Calculated properties

* Zn$_{4}$MgSe$_{2}$Te$_{3}$ (R3m): PET-MAD-S 1.6+D3(BJ) (machine-learned potential) elastic tensor component C$_{44}$ 20.08 GPa, VRH Poisson's ratio 0.303, longitudinal acoustic velocity (polycrystalline average) 3.980 km/s, transverse acoustic velocity v$_{T}$ in polycrystalline form 2.117 km/s, Debye temperature from elastic constants 236.3 K
* YAlN2 (P3m1): PET-OMat-S (machine-learned potential) elastic tensor component C$_{44}$ 37.96 GPa, VRH Poisson's ratio 0.357, longitudinal acoustic velocity (polycrystalline average) 6.663 km/s, transverse acoustic velocity v$_{T}$ in polycrystalline form 3.143 km/s, Debye temperature from elastic constants 432.0 K
* Sn$_{3}$Ge$_{4}$ (R$\bar{3}$m): PET-OMAD-S (machine-learned potential) elastic tensor component C$_{44}$ 21.38 GPa, VRH Poisson's ratio 0.292, Vickers hardness (empirical model) 3.702 GPa, longitudinal acoustic velocity (polycrystalline average) 3.882 km/s, transverse acoustic velocity v$_{T}$ in polycrystalline form 2.104 km/s, Debye temperature from elastic constants 231.0 K
* B2PN (P-4m2): MACE-MPA-0 (machine-learned potential) (remark: doubtful: it relaxed to a cell whose proportions differ from the given one's by over 8%) elastic tensor component C$_{44}$ 133.7 GPa, VRH Poisson's ratio 0.272, Vickers hardness (empirical model) 13.51 GPa, longitudinal acoustic velocity (polycrystalline average) 9.544 km/s, transverse acoustic velocity v$_{T}$ in polycrystalline form 5.339 km/s, Debye temperature from elastic constants 856.7 K
* Cu$_{2}$Ir$_{3}$La (P6/mmm): MACE-MPA-0 (machine-learned potential) elastic tensor component C$_{44}$ 61.06 GPa, VRH Poisson's ratio 0.336, longitudinal acoustic velocity (polycrystalline average) 4.335 km/s, transverse acoustic velocity v$_{T}$ in polycrystalline form 2.153 km/s, Debye temperature from elastic constants 278.4 K
* β-MoSi$_{2}$ (P6$_{2}$22): DFT (PBEsol) elastic tensor component C$_{44}$ 148.8 GPa, VRH Poisson's ratio 0.210, longitudinal acoustic velocity (polycrystalline average) 8.258 km/s, transverse acoustic velocity v$_{T}$ in polycrystalline form 5.002 km/s, Debye temperature from elastic constants 695.6 K [measured: MoSi2 (I4/mmm): Debye temperature 684 K; MoSi2 (tetragonal, I4/mmm): Poisson's ratio 0.167 (about 96% dense, 6.041 g/cc)]
* Y4ZnAl (P4/mmm): PET-OMat-S (machine-learned potential) elastic tensor component C$_{44}$ 40.18 GPa, VRH Poisson's ratio 0.273, longitudinal acoustic velocity (polycrystalline average) 4.235 km/s, transverse acoustic velocity v$_{T}$ in polycrystalline form 2.366 km/s, Debye temperature from elastic constants 262.5 K
* Sr$_{2}$Cs$_{2}$SbAs (P4mm): PET-OMAD-S (machine-learned potential) elastic tensor component C$_{44}$ 3.21 GPa, VRH Poisson's ratio 0.324, longitudinal acoustic velocity (polycrystalline average) 2.494 km/s, transverse acoustic velocity v$_{T}$ in polycrystalline form 1.272 km/s, Debye temperature from elastic constants 121.2 K
* ZnHg$_{2}$CdTe$_{4}$ (P3m1): PET-OMat-S+D3(BJ) (machine-learned potential) elastic tensor component C$_{44}$ 11.58 GPa, VRH Poisson's ratio 0.353, longitudinal acoustic velocity (polycrystalline average) 2.929 km/s, transverse acoustic velocity v$_{T}$ in polycrystalline form 1.395 km/s, Debye temperature from elastic constants 145.2 K
* Ta$_{2}$Nb$_{2}$TiN$_{5}$ (P3m1): PET-OMAD-S (machine-learned potential) elastic tensor component C$_{44}$ 162.5 GPa, VRH Poisson's ratio 0.240, longitudinal acoustic velocity (polycrystalline average) 7.142 km/s, transverse acoustic velocity v$_{T}$ in polycrystalline form 4.176 km/s, Debye temperature from elastic constants 630.9 K
* WHf$_{2}$S$_{3}$Se$_{3}$ (P3m1): r2SCAN+rVV10 elastic tensor component C$_{44}$ 14.22 GPa, VRH Poisson's ratio 0.207
* InZr$_{2}$N (R3m): MACE-MPA-0 (machine-learned potential) elastic tensor component C$_{44}$ 64.46 GPa, VRH Poisson's ratio 0.299, longitudinal acoustic velocity (polycrystalline average) 5.623 km/s, transverse acoustic velocity v$_{T}$ in polycrystalline form 3.011 km/s, Debye temperature from elastic constants 385.5 K
* CoRuZrSc (F$\bar{4}$3m): DFT-LDA elastic tensor component C$_{44}$ 62.11 GPa, VRH Poisson's ratio 0.328, longitudinal acoustic velocity (polycrystalline average) 5.781 km/s, transverse acoustic velocity v$_{T}$ in polycrystalline form 2.927 km/s, Debye temperature from elastic constants 393.4 K
* SnGa$_{2}$GeSe$_{2}$ (R3m): rVV10 elastic tensor component C$_{44}$ 10.53 GPa, VRH Poisson's ratio 0.295
* CsMg4Bi3 (P4/mmm): MACE-MPA-0 (machine-learned potential) elastic tensor component C$_{44}$ 9.87 GPa, VRH Poisson's ratio 0.275, longitudinal acoustic velocity (polycrystalline average) 2.632 km/s, transverse acoustic velocity v$_{T}$ in polycrystalline form 1.467 km/s, Debye temperature from elastic constants 149.2 K
* PtAl4 (R-3m): PET-OMat-S (machine-learned potential) elastic tensor component C$_{44}$ 34.65 GPa, VRH Poisson's ratio 0.394, longitudinal acoustic velocity (polycrystalline average) 4.464 km/s, transverse acoustic velocity v$_{T}$ in polycrystalline form 1.867 km/s, Debye temperature from elastic constants 249.1 K
* Al$_{2}$Ga$_{2}$In$_{3}$P$_{7}$ (I$\bar{4}$m2): GFN1-xTB (tight binding) elastic tensor component C$_{44}$ 39.93 GPa, VRH Poisson's ratio 0.306, Vickers hardness (empirical model) 4.792 GPa, longitudinal acoustic velocity (polycrystalline average) 5.474 km/s, transverse acoustic velocity v$_{T}$ in polycrystalline form 2.892 km/s, Debye temperature from elastic constants 335.6 K
* Rb3BiF6 (R3): DFT (PBEsol) elastic tensor component C$_{44}$ 10.36 GPa, VRH Poisson's ratio 0.330, longitudinal acoustic velocity (polycrystalline average) 2.889 km/s, transverse acoustic velocity v$_{T}$ in polycrystalline form 1.455 km/s, Debye temperature from elastic constants 173.1 K
* LaPdAs (F-43m): DFT (PBEsol) elastic tensor component C$_{44}$ 19.57 GPa, VRH Poisson's ratio 0.375, longitudinal acoustic velocity (polycrystalline average) 4.106 km/s, transverse acoustic velocity v$_{T}$ in polycrystalline form 1.835 km/s, Debye temperature from elastic constants 216.0 K
* GaIn$_{2}$N$_{2}$As (P3m1): PET-OMAD-S (machine-learned potential) elastic tensor component C$_{44}$ 25.97 GPa, VRH Poisson's ratio 0.378, Vickers hardness (empirical model) 3.639 GPa, longitudinal acoustic velocity (polycrystalline average) 4.390 km/s, transverse acoustic velocity v$_{T}$ in polycrystalline form 1.948 km/s, Debye temperature from elastic constants 251.9 K
* NaBa2SbO (P4/mmm): MACE-MPA-0+D3(BJ) (machine-learned potential) elastic tensor component C$_{44}$ 30.68 GPa, VRH Poisson's ratio 0.231, longitudinal acoustic velocity (polycrystalline average) 3.901 km/s, transverse acoustic velocity v$_{T}$ in polycrystalline form 2.308 km/s, Debye temperature from elastic constants 249.9 K
* ordered Hf$_{0.5}$Zr$_{0.5}$Ge (R$\bar{3}$m): PET-MAD-S 1.6 (machine-learned potential) elastic tensor component C$_{44}$ 94.98 GPa, VRH Poisson's ratio 0.308, longitudinal acoustic velocity (polycrystalline average) 4.629 km/s, transverse acoustic velocity v$_{T}$ in polycrystalline form 2.439 km/s, Debye temperature from elastic constants 299.1 K
* Zn$_{4}$Cd$_{4}$S$_{7}$Se (P3m1): PET-OMat-S+D3(BJ) (machine-learned potential) elastic tensor component C$_{44}$ 15.73 GPa, VRH Poisson's ratio 0.354, longitudinal acoustic velocity (polycrystalline average) 4.411 km/s, transverse acoustic velocity v$_{T}$ in polycrystalline form 2.096 km/s, Debye temperature from elastic constants 248.3 K
* ordered AlP$_{0.25}$As$_{0.75}$ (R3m): PET-OMAD-S (machine-learned potential) elastic tensor component C$_{44}$ 32.24 GPa, VRH Poisson's ratio 0.278, Vickers hardness (empirical model) 5.577 GPa, longitudinal acoustic velocity (polycrystalline average) 5.952 km/s, transverse acoustic velocity v$_{T}$ in polycrystalline form 3.300 km/s, Debye temperature from elastic constants 389.1 K
* Ga$_{5}$In$_{2}$Sb$_{7}$ (I$\bar{4}$m2): PET-OMAD-S (machine-learned potential) elastic tensor component C$_{44}$ 31.00 GPa, VRH Poisson's ratio 0.279, Vickers hardness (empirical model) 3.561 GPa, longitudinal acoustic velocity (polycrystalline average) 3.702 km/s, transverse acoustic velocity v$_{T}$ in polycrystalline form 2.048 km/s, Debye temperature from elastic constants 218.2 K
* InCuZr (F$\bar{4}$3m): DFT (PBEsol) elastic tensor component C$_{44}$ 54.52 GPa, VRH Poisson's ratio 0.272, longitudinal acoustic velocity (polycrystalline average) 4.991 km/s, transverse acoustic velocity v$_{T}$ in polycrystalline form 2.794 km/s, Debye temperature from elastic constants 344.5 K
* Cu2GaAlO4 (P-3m1): PET-OMAD-S (machine-learned potential) elastic tensor component C$_{44}$ 28.56 GPa, VRH Poisson's ratio 0.333, longitudinal acoustic velocity (polycrystalline average) 6.683 km/s, transverse acoustic velocity v$_{T}$ in polycrystalline form 3.348 km/s, Debye temperature from elastic constants 512.0 K
* Sn2GeSi (P-4m2): DFT (PBEsol) elastic tensor component C$_{44}$ 42.03 GPa, VRH Poisson's ratio 0.250, Vickers hardness (empirical model) 5.053 GPa, longitudinal acoustic velocity (polycrystalline average) 4.461 km/s, transverse acoustic velocity v$_{T}$ in polycrystalline form 2.575 km/s, Debye temperature from elastic constants 280.9 K
* CsGeO$_{6}$I (P312): SevenNet-0 (machine-learned potential) elastic tensor component C$_{44}$ 9.58 GPa, VRH Poisson's ratio 0.288, longitudinal acoustic velocity (polycrystalline average) 3.871 km/s, transverse acoustic velocity v$_{T}$ in polycrystalline form 2.111 km/s, Debye temperature from elastic constants 270.2 K
* GaCdSbSe (R3m): DFT (PBEsol) elastic tensor component C$_{44}$ 19.77 GPa, VRH Poisson's ratio 0.302, longitudinal acoustic velocity (polycrystalline average) 3.847 km/s, transverse acoustic velocity v$_{T}$ in polycrystalline form 2.050 km/s, Debye temperature from elastic constants 223.6 K
* CaLi$_{4}$Sb$_{2}$ (R$\bar{3}$m): PET-OMat-S+D3(BJ) (machine-learned potential) elastic tensor component C$_{44}$ 21.38 GPa, VRH Poisson's ratio 0.169, longitudinal acoustic velocity (polycrystalline average) 4.515 km/s, transverse acoustic velocity v$_{T}$ in polycrystalline form 2.849 km/s, Debye temperature from elastic constants 341.6 K
* Zn$_{2}$HgCdTe$_{4}$ (P3m1): PET-OMat-S (machine-learned potential) elastic tensor component C$_{44}$ 13.86 GPa, VRH Poisson's ratio 0.313, longitudinal acoustic velocity (polycrystalline average) 3.112 km/s, transverse acoustic velocity v$_{T}$ in polycrystalline form 1.625 km/s, Debye temperature from elastic constants 168.7 K